Computed values

r²SCAN run on zirconium dioxide in Pca2_1, no. 29, polar o-phase (b < c < a setting), (110)[001] shear, remaining stresses relaxed (remark: not checked against measurements; the functionals may not fail in the same way; the crystal gives way abruptly) finished: shear strain (engineering) at peak stress = 7.9 %
r²SCAN run on strontium fluoride in Fm-3m, no. 225, fluorite structure, (001)[110] shear, other stress components relaxed (remark: not checked against measurements; in r2SCAN an instability sets in before the peak) finished: shear strain (engineering) at peak stress = 28 %